First-principles data

Q: What does GGA-PBEsol give for the CsKCd$_2$Sb$_2$ (11$\bar{2}$0) surface (P$\bar{3}$m1) (film 4.8 angstroms in thickness)?
A: The calculated energy band gap is 0.82 eV.

Q: What does PET-OMat-S (machine-learned potential) give for the Mn$_3$Fe$_4$Co$_2$Ni (110) surface (Pmmm) (film 4.0 angstroms in thickness)?
A: The specific surface energy is 2.24 J/m^2.

Task: estimate the optB88-vdW result for the Pt$_2$Ag$_3$ (10$\bar{1}$1) surface (R$\bar{3}$m) (film 7.2 angstroms in thickness) (remark: doubtful: it includes the strain energy of another functional's geometry).
Answer: specific surface energy 1.49 J/m^2

Task: estimate the GGA-PBEsol result for Y substituting for Sr in SrMgPt2Zn (I-4m2) (1 in 5).
Answer: substitution energy E$_{sub}$ -0.51 eV

Task: estimate the r²SCAN result for a V$_{\mathrm{Se}}$ (q = 0) center (3-fold site) in Mn$_4$CrSe$_8$ (R$\bar{3}$m) (cell size N$_{atoms}$ = 26).
Answer: electronic DOS in a window of about ±0.4 eV centered on the Fermi energy 0.300 states/eV per atom, spin polarisation near the Fermi level 72.40 %, M$_{tot}$ per cell 37.97 μ_B and maximum spin magnetic moment on a single atom 4.188 μ_B

Task: estimate the r2SCAN+rVV10 result for an Y$_{\mathrm{Na}}$ (q = 0) center in NaYCoWO$_6$ (P2$_1$) (cell size N$_{atoms}$ = 40).
Answer: M$_{tot}$ per cell 10 μ_B and maximum spin magnetic moment on a single atom 2.470 μ_B

Q: What does r2SCAN+rVV10 give for the (110) surface of CoAgCu4 (P4mm) (3.7 Å film)?
A: The calculated energy band gap is 0.00 eV.

Task: estimate the r2SCAN+D3(BJ) result for Sb$_2$TeSe$_4$ (C2/m) (remark: doubtful: the cell and its end members may not have kept one structure).
Answer: energy relative to the composition-weighted average of Sb$_2$Te$_5$ and Sb$_2$Se$_5$ in their C2/m forms -53.33 meV/atom

Q: What does HSE give for the Y$_2$Ni$_2$Ga (010) surface (Immm) (film 10.6 angstroms in thickness)?
A: The electronic DOS in a window of about ±0.2 eV centered on the Fermi energy is 0.588 states/eV per atom.

Q: What does GW (G0W0 from r2SCAN) give for the W$_2$RuSe$_4$ (100) surface (P$\bar{1}$) (film 13.1 angstroms in thickness)?
A: The calculated energy band gap is 1.45 eV.

Q: What does r2SCAN+D3(BJ) give for the ScAgSe$_2$ (100) surface (P2$_1$2$_1$2$_1$) (film 6.0 angstroms in thickness)?
A: The calculated energy band gap is 1.33 eV.

Task: estimate the GGA-PBEsol result for V$_9$Mo (C2/m).
Answer: electronic DOS in a window of about ±0.4 eV centered on the Fermi energy 1.459 states/eV per atom